Computed values

HISS run on YCo2NiGa4 (R-3m), -0.5% uniaxial strain along [0001] finished: electronic DOS in a window of about ±0.2 eV centered on the Fermi energy = 0.341 states/eV per atom
MACE-MPA-0 (machine-learned potential) run on monoclinic Sn6Se5 (C2/m, No. 12) finished: lowest Γ-point phonon frequency excluding acoustic modes (imaginary reported as negative) = 27.61 1/cm
PET-MAD-S 1.6 (machine-learned potential) run on tetragonal ordered Sn0.5Si6.5Pb (P-42m, No. 111), +1.2% equibiaxial strain in (001) finished: E_strain = 2.404 meV atom⁻¹, average in-plane normal stress (+ tensile, − compressive) = 1.375 GPa
MACE-MPA-0 (machine-learned potential) run on orthorhombic TiWTe4 (Cmm2, No. 35) (remark: doubtful: it includes the strain energy of another functional's geometry) finished: ΔHf = -0.35 eV per atom